Computed values

According to TASK, V_O defect in the interface region of SiO2 on Si(110) (at a depth of 0.2 Å in amorphous SiO2 from interface 1, 2-fold coordinated by Si) (remark: one site in one model; one charge is only metastable; the same calculation in HSE06 missed its lab check) has a +1/0 trap level above the silicon valence band edge of -2.12 eV.
According to TASK, a Si dangling bond (backed by three Si, a model of the Pb1 centre) with N in place of the Si near the interface of Si4O5N2/Si(001) (1.1 Å from interface 2 on the Si side) (remark: one site in one model; one charge is only metastable; the same calculation in HSE06 missed its lab check) has a +1/0 trap level above the silicon valence band edge of -1.70 eV.
According to r²SCAN, interstitial H near the Al2O3/Si(001) interface (7.9 Å into the Si from interface 2, the lower (001) face of Si against Al2O3, bonded to 2 Si at charge +1, bonded to 1 Si at charge -1) (remark: one site in one model; the same calculation in HSE06 missed its lab check) has a +1/-1 trap level above the silicon valence band edge of 0.54 eV.
According to r²SCAN, interstitial H near the interfaces of the Si(001)/SiO2/HfO2 stack (6.5 Å into Si, measured from interface 1, the upper (001) Si face in contact with SiO2, 2 Si bonds (q = +1), 1 Si bonds (q = -1)) (remark: one site in one model; a metastable level in HSE06; the same calculation in HSE06 missed its lab check) has a 0/-1 trap level above the silicon valence band edge of 0.53 eV.
According to HSE06, three-coordinate N bonded to three Si atoms in place of a dangling-bond Si near the HfO2/Si(001) boundary (0.7 Å deep in Si, interface 2, bottom Si(001)/HfO2 interface) (remark: one site in one model; one charge is only metastable; its depth differs with its charge; this method missed its lab check) has a 0/-1 trap level above the silicon valence band edge of 1.73 eV and a 0/-2 trap level above the silicon valence band edge of 1.28 eV.
At the r²SCAN level, interstitial H near the Si3N4/Si(001) interface (1.6 Å from interface 2 into the Si, q = +1: bonded to 2 Si, q = -1: bonded to 1 Si) (remark: one site in one model; a metastable level in HSE06; the same calculation in HSE06 missed its lab check) shows a 0/-1 trap level above the silicon valence band edge of 0.74 eV.
According to HSE06, V_N defect in the interface region of Si2N2O on Si(001) (at a depth of 3.2 Å in amorphous Si2N2O from interface 2, 3-fold coordinated by Si) (remark: one site in one model; a metastable level; this method missed its lab check) has a 0/-1 trap level above the silicon valence band edge of 0.88 eV, a (0/-1) charge transition level below the CBM of Si of 0.25 eV, a (0/-1) charge transition level above the a-Si2N2O VBM of 2.55 eV and an E_CBM(a-Si2N2O) − ε(0/-1) of 2.46 eV.
According to HSE06, interstitial H near the interfaces of the Si(001)/SiO2/Hf0.5Zr0.5O2 stack (4.8 Å into the amorphous Hf0.5Zr0.5O2 from interface 2, the first interface of SiO2 with Hf0.5Zr0.5O2, bonded to 1 O at charge +1, bonded to 1 Hf + 2 Zr at charge -1) (remark: one site in one model; one charge is only metastable; the H stays a proton, with its electrons on the stack's own atoms; this method missed its lab check) has a 0/-1 trap level above the silicon valence band edge of -0.75 eV, a (0/-1) charge transition level below the CBM of Si of 1.87 eV, a (0/-1) charge transition level above the a-SiO2 VBM of 2.76 eV, an E_CBM(a-SiO2) − ε(0/-1) of 4.71 eV, a (0/-1) charge transition level above the a-Hf0.5Zr0.5O2 VBM of 2.46 eV and an E_CBM(a-Hf0.5Zr0.5O2) − ε(0/-1) of 2.85 eV.